Crystal & Symmetry & System & Functional & Remark & Result \\
\hline
Cu (copper) & Fm-3m, No. 225 & freestanding 1.07 nm thick membrane with (100) surface orientation, made, 6 atomic layers, with 7.8 N atoms/nm² adsorbed in an ordered layer on the top face & r2SCAN meta-GGA & the adsorbed layer is unstable against desorbing as molecules & density of states at the Fermi energy per conductor atom 0.259 states/(eV atom) \\
Al₃Zr (zirconium trialuminide) & I4/mmm, No. 139 & freestanding 0.83 nm thick membrane with (101) surface orientation, made, D023 structure, 17 atomic layers, both faces Al-terminated and cut 0.49 Å above the next Al layer & PBEsol + non-self-consistent spin-orbit coupling on rescaled r²SCAN geometries & - & electronic density of states at the Fermi energy, N(EF) 0.635 states/(eV atom) \\
Ta₂N (ditantalum nitride) & P-3m1, No. 164 & freestanding 1.17 nm thick membrane with (01-11) surface orientation, made, 15 atomic layers, both faces Ta-terminated and cut 0.18 Å above the next N layer & RPBE on rescaled r²SCAN geometries & - & electronic density of states at the Fermi energy, N(EF) 0.621 states/(eV atom) \\
Pt₂Si (diplatinum silicide) & I4/mmm, No. 139 & free-standing [100] nanowire (d = 0.77 nm), 12 atoms per repeat, as Pt8Si4 & PBEsol on rescaled r²SCAN geometries & - & electronic density of states at the Fermi energy, N(EF) 1.02 states/(eV atom) \\